Simulation summary

* BPSG (Si28B6P4O75 model, Si:B:P = 14:3:2), reaction P-O + H2O → P-OH + H-O of one molecule with one P-O bond, one bond selected for low product energy, r = 1.58 Å, CN(attacked P) = 4 O, CN(leaving O) = 1 P + 1 Si, angle at the leaving atom 122°: r2SCAN+rVV10 (remark: barely checked against measurements; the glass is a bond-switching model; other bonds change too; probably about 0.2 eV too low, to judge by coupled cluster on molecules) saddle-point energy (isolated molecule + pristine glass taken as zero) 1.20 eV, energy barrier relative to the most stable pre-reaction complex at the bond 1.82 eV
* amorphous H12Si108 (a-Si:H, 10 at.% H), reaction Si-Si + NH3 → Si-NH2 + H-Si of one molecule with one Si-Si bond, representative site, bond length 2.33 Å, first shell of attacked Si: 4 Si, first shell of leaving Si: 4 Si at 98°, 99°, 102° to the bond: r2SCAN+rVV10 (remark: barely checked against measurements; a learned potential made the glass; other bonds change too; probably about 0.2 eV too low, to judge by coupled cluster on molecules) energy barrier relative to the most stable pre-reaction complex at the bond 4.89 eV
* WC (#187), freestanding 1.06-nm-diameter nanowire oriented along the [0001] direction, W12C12 per period, 24 atoms in total: PBEsol + non-self-consistent spin-orbit coupling on rescaled r2SCAN geometries (remark: functionals differ widely on its moments) g(E_F), electronic density of states per atom at the Fermi level 0.619 states/(eV atom)
* twofold-coordinated N with a dangling bond (bonded to two Si) near Si3N4/GaN interfaces on polar GaN faces, 3.3 Å into the amorphous Si3N4 from interface 2, the N face, (000-1), of GaN against Si3N4, total charge 0, reaction: N• + H2 → N-H + H: RPBE (remark: one path at one site in one model; the released atom ends up bonded, not free; more than one step, with one saddle converged; not checked against measurements) E_a (forward) 0.26 eV
* gaseous N2H⁻, in loosely held pieces, anion of: diazenyl radical: ωB97M-V//ωB97X-D3(BJ) GS spin multiplicity 1
* single gas-phase pair of neutral K and Mo atoms, lowest-lying electronic state obtained: scalar-relativistic r2SCAN HOMO energy at 0.6 Å -5.01 eV, HOMO energy at 0.7 Å -4.85 eV, HOMO energy at 0.8 Å -5.09 eV, HOMO energy at 0.9 Å -4.34 eV, HOMO energy at 1 Å -4.55 eV, HOMO energy at 1.1 Å -4.53 eV
* bare (110) face of tungsten, inhibitor layer of trimethylamine (bound by NMe3 → C3H8N* + ½ H2), 1.48 nm² surface unit cell: optB88-vdW//r2SCAN+rVV10 (remark: r2SCAN+rVV10 missed its lab check on layers' densities and losses; its electronic state is in doubt) saturation packing density, limited by available sites or by a loss of over 1.2 eV in energy gain relative to the first molecule 3.4 molecules per nm²
* wurtzite Al0.67Sc0.33N(0001) film sandwiched between two W(110) electrodes under short-circuit boundary conditions, 8 cation layers, cation-ordered alloy with the minority species in zigzag chains, body-centered cubic W strained into lattice match with the film, sharp-interface monodomain model: r2SCAN+rVV10 (remark: the same calculation in HSE06 missed its lab check) conduction-band offset from the electrode Fermi level (P away from the interface) 0.98 eV, n-type SBH (polarization into the interface) 1.50 eV, hole barrier height for polarization directed away from the interface 2.36 eV, depth of the valence-band maximum below the electrode Fermi level (P toward the interface) 1.85 eV
* interstitial H atom in the vicinity of the a-HfO2/a-SiO2 interface, host a-SiO2, depth from interface 2: 0.5 Å, bonded neighbors: 1 O at q = +1, 1 Si at q = -1, Fermi level: VBM of a-HfO2, reservoir: H2 molecules: r²SCAN (remark: one site in one model; the H stays a proton, with its electrons on the stack's own atoms; not checked against measurements) formation energy for a defect charge of 0 2.11 eV
* TiN(100) (clean surface), MoCl5 adsorbed on a full inhibitor layer of 1,2,4-triazole (bound by triazole → C2H2N3* + ½ H2; 5.6 per nm²), less one molecule per cell,, 1.78 nm² surface unit cell: transition-state theory on optB88-vdW//r2SCAN+rVV10 (remark: not checked against measurements; with estimated vibrations) Arrhenius parameter E_a of molecular desorption at 400 °C 1.47 eV, log10 k_des (k_des in s⁻¹) for desorption of the intact molecule at 250 °C 5.1, log10 k_des (k_des in s⁻¹) for desorption of the intact molecule at 400 °C 8.3, log10 k_des (k_des in s⁻¹) for desorption of the intact molecule at 550 °C 10.3
* SiO2 on Si3N4 (model 2), Si dangling bond (backed by three N) (charge +1; 2.0 Å into the amorphous Si3N4 from the interface; nearest its centre are Si at 0.0 Å, N at 1.7 Å and N at 1.7 Å) in a stack: PBEsol on HSE06 geometries (remark: atoms' shifts narrowly missed their lab check; one small model of the interface) initial-state Si 2p binding energy shift due to the defect, for a single atom 0.0 Å from the defect centre 2.11 eV, defect-induced N 1s XPS binding energy shift in the initial-state approximation for an atom located 1.7 Å from the center of the defect, ranked 3rd of the 3 types there in descending order of value 1.05 eV, defect-induced chemical shift of the nitrogen 1s binding energy (initial state, one atom, 2nd highest value among 3 environments at 1.7 Å from the defect centre) 1.11 eV, initial-state ΔBE(N 1s) due to the defect (single atom, highest ΔBE of 3 site types 1.7 Å from defect center) 1.24 eV, initial-state O 1s binding energy shift due to the defect, for a single atom 1.8 Å from the defect centre 2.28 eV, initial-state Si 2p binding energy shift due to the defect, for a single atom 2.4 Å from the defect centre 1.08 eV
* hydrogenated amorphous silicon carbonitride (SiCN:H) with 21% H (modelled as Si46N32C26H28), reaction Si-N + H2O → Si-OH + H-N of one molecule with one Si-N bond, at one 1.79 Å bond picked as typical, with the attacked Si bonded to 4 N, and the leaving N to 3 Si at angles of 115° and 124° to the bond: transition-state theory on r2SCAN+rVV10 (remark: not checked against measurements; the glass is a bond-switching model; other bonds change too; this glass's gap and easiest reactions may be those of defects; may be several orders of magnitude too high; no tunnelling or back reaction) decadic logarithm of the rate in s⁻¹, normalised per bond, with the dissolved molecules in equilibrium with 1 bar of gas at 25 °C -25.9
* Al(EtCp) adsorbed on Al/Ni-terminated NiAl(110): rev-vdW-DF2 adsorption-induced change in zero-point energy 0.04 eV, Bader net charge Q_ads 0.79 e, work-function difference between the surface with and without the adsorbate, one adsorbate per 0.94 nm² -0.99 eV, highest-frequency harmonic mode of the adsorbate 3151 cm⁻¹
* Ge(100)-(2×1):H with one H per dimer atom, reaction Ge-H* + SiH3Cl → Ge-SiH2Cl* + H2, 1.28 nm² surface unit cell: r2SCAN+rVV10 (remark: not checked against measurements) ΔE_r for forming the adsorbed products from the non-interacting reactants -0.43 eV, E(separated products) − E(separated reactants) -0.37 eV, energy of desorption of the volatile product 0.05 eV
* single gas-phase pair of neutral Co and Tc atoms, lowest-lying electronic state obtained: scalar-relativistic r2SCAN E(next) − E(lowest) for the electron configurations found at R = 0.8 Å 0.78 eV, E(next) − E(lowest) for the electron configurations found at R = 0.9 Å 0.43 eV, E(next) − E(lowest) for the electron configurations found at R = 1 Å 0.01 eV, E(next) − E(lowest) for the electron configurations found at R = 1.1 Å 0.04 eV, E(next) − E(lowest) for the electron configurations found at R = 1.2 Å 0.03 eV, E(next) − E(lowest) for the electron configurations found at R = 1.3 Å 0.12 eV
* w-AlN, vacant N site, ground-state structure at each charge state q: r²SCAN (remark: not checked against measurements) V_rel (q = +1, E_F = VBM) -0.2 Å³, V_rel (q = +1, E_F = CBM) 6.5 Å³, ∂E^f/∂ε_biax, (001) plane, tensile ε > 0, q = +1, E_F = VBM 98 meV/%, strain derivative of the defect formation energy under uniaxial tension along [100], charge state +1, Fermi level at the VBM 35 meV/%
* wurtzite AlN with B on 16.7% of the cation sites and Lu on 16.7% of the cation sites, stress-free, one quasi-random Al32B8Lu8N48 cell: LDA (remark: the same calculation in r2SCAN+rVV10 missed its lab check) ε_xx^∞ (x ⊥ c) 5.29, electronic dielectric constant along [0001] 5.39
* Si substituting for Co at the coincidence interface of Si-terminated CoSi2(111) with Ru(0001), one antisite atom per 0.86 nm², matched at 7:13 surface cells, rotated by 5.2°, Ru strained by 2% and 2%: PBEsol (remark: the same calculation in r2SCAN missed its lab check; an idealized interface, with no sites tried inside the Ru; the conductor would break within itself first) ΔW_sep per antisite (Rice–Wang, antisite on the Ru fracture surface, negative if embrittling) 0.13 eV
* gas-phase reaction Ru(tmm)(CO)3 → Ru(CO)3 + tmm, tmm: trimethylenemethane: ωB97M(2)//PBE0-D3(BJ) (remark: not checked against measurements; far from the other functionals; a species has a lower, rearranged form) 298 K enthalpy of reaction 479.8 kJ mol⁻¹
* Si30C10O55H30 model of organosilicate glass (SiCOH) with a methyl-to-silicon ratio of 1:3, reaction Si-CH3 + HCl → Si-Cl + CH4 of one molecule with one Si-CH3 bond, at one 1.84 Å Si–C linkage selected for a low-energy saddle point, target Si bonded to 3 O and 1 C, leaving C to 3 H and 1 Si, with Si–C–X angles of 111°, 111° and 111°: r2SCAN+rVV10 (remark: barely checked against measurements; the glass is a bond-switching model; probably about 0.2 eV too low, to judge by coupled cluster on molecules) saddle-point energy (isolated molecule + pristine glass taken as zero) 1.49 eV, energy barrier relative to the most stable pre-reaction complex at the bond 1.95 eV
* COH(a) → OH(a) + C(a) on the iridium (111) surface: rev-vdW-DF2 length of the breaking C-O bond in the transition state 2.12 Å, magnitude of the imaginary vibrational wavenumber at the saddle point, slab kept rigid 169 cm⁻¹, transition-state net Bader charge of the adsorbate -0.67 e, zero-point energy contribution to the forward activation barrier -0.04 eV
* Si2N2O/Si(001) interface, mean line of the regular Si atoms inside the amorphous Si2N2O in a stack: PBEsol on HSE06 geometries (remark: one small model of the interface; the frozen core made Si's shifts 12% too large in test molecules) atom-to-atom standard deviation σ of the Si 2p chemical shift (initial state) 0.30 eV
* amorphous In2O3, In atom (bonded to 5 O at 2.09 to 2.22 Å), defect-free, quenched sample 2: r2SCAN with semicore states (remark: such values missed their lab check, which had only other elements; a learned potential made the glass) C_Q (e²qQ/h) of ¹¹⁵In 251 MHz
* amorphous Al2O3 with 7.2 OH per nm², reaction O-[C4H12NSi]* + MoO2Cl2 → O-MoOCl2(O[C4H12NSi])* at a full inhibitor layer of bis(dimethylamino)dimethylsilane (bound by SiMe2(NMe2)2 + H* → SiC4H12N* + C2H7N; 1.8 per nm²), less one molecule per cell,, 1.11 nm² cell: ωB97M-V//r2SCAN+rVV10 (remark: not checked against measurements; one patch of a glass that a learned potential made; other bonds change too; the slab has a lower form) ΔE_r for forming the adsorbed products from the non-interacting reactants -1.04 eV
* PFBr⁺ → F⁺ + PBr in the gas phase: ωB97M-V//ωB97X-D3(BJ) (remark: not checked against measurements) energy of dissociation at 0 K 13.79 eV
* amorphous MoN with one Mo atom replaced by Si, averaged over sites: r²SCAN (remark: not checked against measurements; a learned potential made the glass; some hops don't start from their lowest state; only 1 site gave a value; sites were chosen for an easy hop of the host's atom) binding energy with an adjacent molybdenum vacancy, positive when binding is favorable 0.78 eV, difference in vacancy-mediated diffusion activation energy from Mo self-diffusion, taken as barrier difference less vacancy binding energy -1.61 eV
* one adsorbed Co atom on an Ni(111) substrate: RPBE (remark: the same calculation in r2SCAN+rVV10 missed its lab check on barriers) activation energy for adatom hopping along the easiest direction 0.098 eV
* gaseous Ge(O)H2, name: dihydridooxogermanium: PBE0-D3(BJ)//ωB97X-D3(BJ) vertical IE 9.95 eV
* Al-doped anatase TiO2 with 1 Al on the Ti sublattice and 1 H at interstitial sites per 16 f.u., energetically preferred among sampled configurations, mechanically free, P1 structure, axes a ≤ b of the anatase parent cell: LDA (remark: not checked against measurements; includes local shifts around the defects) site-averaged Ti polar displacement δ_a 0.009 Å, average polar displacement of Ti along b 0.008 Å, c component of the average Ti polar displacement 0.016 Å, ionic polarization calculated from formal charges 2.4 μC cm⁻²
* gas-phase dissociative ionization e⁻ + GeMe3Cl → GeMe3 + Cl⁺ + 2 e⁻: PBE0-D3(BJ)//ωB97X-D3(BJ) (remark: not checked against measurements) minimum energy thermochemically required for the reaction at 0 K 17.42 eV
* hydroxyl-covered anatase TiO2(001) with a terminal OH density of 4.7 × 10¹⁴ cm⁻², surface O atom (bonded to H and Ti, and to Hf of the adsorbate; donating an H bond to O; 0.1 Å below the adsorbate-free surface's top heavy atom) beside the adsorbed product of the step O-H* + HfCl4 → O-HfCl3* + HCl, surface concentration Γ = 0.78 nm⁻²: HSE06 ΔSCF on r2SCAN+rVV10 geometries (remark: its lab check passed, but had no case like this; the real surface's full reconstruction is left out; the product may have lower forms) E_B(O 1s) (adsorbate-free surface E_vac = 0, calibrated to one experimental line) 537.15 eV, O 1s CLS relative to the substrate component 1.39 eV
* cubic InP (#216), B-on-In substitution, charge 0, Td symmetry, local vibrational mode: the 2nd highest of 2, 3-fold degenerate, in a phonon gap: r²SCAN (remark: its lab check passed, but had no case like this) isotopic shift Δν in the harmonic approximation (¹⁰B relative to ¹¹B at the B atom of the defect) 1.1 cm⁻¹